First-principles data

formula & symmetry & case & theory & remark & result \\
\hline
ordered Sn$_{0.5}$Si$_{0.5}$O$_{2}$(0 1 0) slab & Cmmm & film thickness 12.8 Å & LDA & - & VBM depth below vacuum 7.6 eV \\
ordered Mg$_{0.5}$Zn$_{0.5}$O & Pmmm & - & PBEsol & - & formation energy -2.1 eV/atom \\
Cu2GaInO4 & P-3m1 & Cd substituting for In, 1 in 4 & RPBE & doubtful: it includes the strain energy of another functional's geometry & energy of substitution 1.8 eV \\
ordered ZnS$_{0.75}$Se$_{0.25}$(11$\bar{2}$0) slab & P3m1 & film thickness 7.7 Å & HSE06 & - & calculated minimum direct band gap 3.656 eV \\